Computed values

Task: estimate the DFT (r2SCAN) result for an O atom (bonded to 1 Ga and 2 Zn; 3.78 Å from the defect) at interstitial H (charge -1; as a hydroxyl; nearest metals Zn at 2.6 Å, Zn at 2.7 Å, In at 3.0 Å, Ga at 3.5 Å and In at 3.8 Å) in InGaZnO4 in a low-density amorphous state at 4.75 g/cm³ (remark: not checked against measurements; a learned potential made the glass; the structure isn't a minimum in HSE06; metals trap two of the electrons, and in HSE06 such forms are almost never as stable as charge +1; includes a lasting rearrangement of the glass; without the cell's charged background, about 0.2 eV higher per unit of positive charge; with the core hole its sign may differ).
Answer: initial-state contribution to the O 1s binding energy shift from the average over O atoms in the defect-free film -0.12 eV and initial-state contribution to the O 1s binding energy shift, referenced to the same atom with no defect present 0.02 eV

Q: What does DFT (r2SCAN) give for an O atom (of a hydroxyl; neighbours Ga at 1.89 Å (which has 4 O), Ga at 1.94 Å (4 O); H at 0.968 Å; 0.97 Å from the defect) at interstitial H (charge +1; as a hydroxyl; nearest metals Ga at 2.5 Å, Ga at 2.6 Å, Ga at 3.1 Å, Ga at 3.4 Å and Ga at 3.5 Å) in amorphous oxide of Ga and Zn in the atomic ratio 5:1 (remark: not checked against measurements; a learned potential made the glass; without the cell's charged background, about 0.2 eV higher per unit of positive charge; with the core hole its sign may differ)?
A: The initial-state contribution to the O 1s binding energy shift from the average over O atoms in the defect-free film is 1.64 eV and the initial-state contribution to the O 1s binding energy shift, referenced to the same atom with no defect present is 2.42 eV.

Q: What does DFT (r2SCAN) give for an O atom (bonded to 3 Ga; 2.43 Å from the defect) at an O vacancy with one H 2.1 Å away (charge -1; as H on metal; the missing O was bonded to 3 Ga; the metals nearest to the vacant site are Ga at 1.4 Å, Ga at 1.6 Å, Ga at 2.2 Å, Ga at 3.2 Å and Ga at 3.6 Å) in amorphous Ga2O3 (remark: not checked against measurements; a learned potential made the glass; metals trap two of the electrons; without the cell's charged background, about 0.2 eV higher per unit of positive charge; with the core hole its sign may differ)?
A: The initial-state contribution to the O 1s binding energy shift from the average over O atoms in the defect-free film is 0.07 eV and the initial-state contribution to the O 1s binding energy shift, referenced to the same atom with no defect present is -0.58 eV.

Q: What does DFT (r2SCAN) give for an O atom (bonded to 2 Ga and 1 Zn; 3.80 Å from the defect) at interstitial H (charge -1; as H on metal; nearest metals In at 1.8 Å, In at 1.9 Å, In at 2.7 Å, In at 3.0 Å and Zn at 3.2 Å) in amorphous In-Ga-Zn oxide (In:Ga:Zn = 3:2:1) (remark: not checked against measurements; a learned potential made the glass; usually not the lowest form at this charge; without the cell's charged background, about 0.2 eV higher per unit of positive charge; with the core hole its sign may differ)?
A: The initial-state contribution to the O 1s binding energy shift from the average over O atoms in the defect-free film is 0.31 eV and the initial-state contribution to the O 1s binding energy shift, referenced to the same atom with no defect present is -0.15 eV.

Q: What does DFT (r2SCAN) give for an O atom (bonded to 2 Ga and 1 Zn; 3.33 Å from the defect) at an O vacancy holding two H (charge +2; as one H on metal and a hydroxyl; the missing O was bonded to 2 Ga and 1 Zn; nearest metals Ga at 1.9 Å, Ga at 2.2 Å, Zn at 2.6 Å, Ga at 3.0 Å and Ga at 3.6 Å) in amorphous indium gallium zinc oxide with an atomic ratio of In:Ga:Zn = 1:4:1 (remark: not checked against measurements; a learned potential made the glass; without the cell's charged background, about 0.2 eV higher per unit of positive charge; with the core hole its sign may differ)?
A: The initial-state contribution to the O 1s binding energy shift from the average over O atoms in the defect-free film is 0.54 eV and the initial-state contribution to the O 1s binding energy shift, referenced to the same atom with no defect present is 0.12 eV.

Task: estimate the DFT (r2SCAN) result for an O atom (bonded to 4 In; 3.19 Å from the defect) at interstitial H (charge +1; as a hydroxyl; nearest metals In at 2.3 Å, Ga at 2.4 Å, Ga at 2.7 Å, In at 3.0 Å and In at 3.2 Å) in amorphous oxide of In and Ga in the atomic ratio 2:1 (remark: not checked against measurements; a learned potential made the glass; without the cell's charged background, about 0.2 eV higher per unit of positive charge; with the core hole its sign may differ).
Answer: initial-state contribution to the O 1s binding energy shift from the average over O atoms in the defect-free film 0.14 eV and initial-state contribution to the O 1s binding energy shift, referenced to the same atom with no defect present 0.10 eV

Task: estimate the DFT (r2SCAN) result for an O atom (bonded to 3 In and 1 Zn; 2.91 Å from the defect) at an O vacancy with one H 3.3 Å away (charge -1; as H on metal; the missing O was bonded to 2 In and 2 Zn; the metals nearest to the vacant site are In at 1.6 Å, Zn at 1.8 Å, Zn at 2.0 Å, Zn at 2.3 Å and Zn at 3.6 Å) in amorphous In-Ga-Zn oxide (In:Ga:Zn = 5:1:6) (remark: not checked against measurements; a learned potential made the glass; it may ionize in a larger cell; metals trap two of the electrons, and in HSE06 such forms are almost never as stable as charge +1; without the cell's charged background, about 0.2 eV higher per unit of positive charge; with the core hole its sign may differ).
Answer: initial-state contribution to the O 1s binding energy shift from the average over O atoms in the defect-free film -0.25 eV and initial-state contribution to the O 1s binding energy shift, referenced to the same atom with no defect present -0.22 eV

Q: What does DFT (r2SCAN) give for an O atom (bonded to 2 Ga and 2 Zn; 3.78 Å from the defect) at an O vacancy (charge 0; the missing O was bonded to 2 Ga and 1 Zn; nearest metals Ga at 1.4 Å, Zn at 1.7 Å, Ga at 1.8 Å, Zn at 3.3 Å and Ga at 3.5 Å) in amorphous oxide of Ga and Zn in the atomic ratio 2:1 (remark: not checked against measurements; a learned potential made the glass; with the core hole its sign may differ)?
A: The initial-state contribution to the O 1s binding energy shift from the average over O atoms in the defect-free film is -0.18 eV and the initial-state contribution to the O 1s binding energy shift, referenced to the same atom with no defect present is 0.00 eV.